barium silver oxide BaAgO2 (P4/mmm, #123) by PBEsol → magnetization M 0.0 μB per atom
Sc-Ta-Tc-Co compound ScTaTcCo (F-43m, #216) by r²SCAN → magnetization M 0.0 μB per atom
(HF)(NF3) (Cmc21) by r²SCAN → magnetization M 0.0 μB per atom
NiZnAl2 (Fm-3m) by r²SCAN → magnetization M 0.0 μB per atom
Ge7Sb2Se10 (R-3m, #166) by rev-vdW-DF2 → magnetization M 0.0 μB per atom
La-Al-Sn compound LaAlSn (P3m1, #156) by r²SCAN → magnetization M 0.0 μB per atom
W-Zn compound WZn7 (Fm-3m, #225) by r²SCAN → magnetization M 0.0 μB per atom
MgZnSbN3 (Cmc21) by r2SCAN+rVV10 → magnetization M 0.0 μB per atom
molybdenum copper aluminum boride Mo2CuAl2B2 (Cmmm, #65) by r²SCAN → magnetization M 0.0 μB per atom
Ag4TeSeS6 (Pm, #6) by PBEsol → magnetization M 0.0 μB per atom
potassium lead oxide K2Pb2O3 (R32, #155) by HSE06 → magnetization M 0.0 μB per atom
GePS (C2, #5) by r2SCAN+rVV10 → magnetization M 0.0 μB per atom
Na-Li-Hg compound Na5Li2Hg (P4/nmm, #129) by r²SCAN → magnetization M 0.0 μB per atom
LaW2O6 (P4/mmm) by r²SCAN → magnetization M 0.0 μB per atom
Zn2AlAsSe2 (Imm2, #44) by r2SCAN+rVV10 → magnetization M 0.0 μB per atom
rubidium gold phosphide RbAu5P2 (I4/mmm, #139) by r²SCAN → magnetization M 0.0 μB per atom
SbSeI (Pnma) by HSE06+D3 → magnetization M 0.0 μB per atom
scandium tungsten nitride Sc2WN4 (Fd-3m, #227) by r²SCAN → magnetization M 0.0 μB per atom
ordered In0.5Ga0.5S (I4/mcm, #140) by rev-vdW-DF2 → magnetization M 0.0 μB per atom
Cs2NbSbO6 (P2_1/m, #11) by r²SCAN → magnetization M 0.0 μB per atom
bismuth tetratitanate (Bi2Ti4O11) (C2/c, #15) by r²SCAN → magnetization M 0.0 μB per atom
K-Na-Bi compound KNa2Bi3 (Pmmm, #47) by r2SCAN+rVV10 → magnetization M 0.0 μB per atom
HeBiCl3 (R3c) by r2SCAN+rVV10 → magnetization M 0.0 μB per atom
thorium platinum germanide ThPtGe (F-43m, #216) by r²SCAN → magnetization M 0.0 μB per atom
Cs2SiAsP (P-1, #2) by r2SCAN+rVV10 → magnetization M 0.0 μB per atom
InPoBr (Pmmn, #59) by r²SCAN → magnetization M 0.0 μB per atom
DyPtGa (Pnma) by r²SCAN (remark: 4f moments left out) → magnetization M 0.0 μB per atom
lithium yttrium zinc telluride LiYZnTe3 (Cmc2_1, #36) by r2SCAN+rVV10 → magnetization M 0.0 μB per atom
PbBeSiO4 (Cc, #9) by PBEsol → magnetization M 0.0 μB per atom
Ba2HgZnN2 (I4/mmm) by r²SCAN → magnetization M 0.0 μB per atom
Rb3BN2 (C2/c) by r²SCAN → magnetization M 0.0 μB per atom
SbIO6 (Pn-3, #201) by r2SCAN+rVV10 → magnetization M 0.0 μB per atom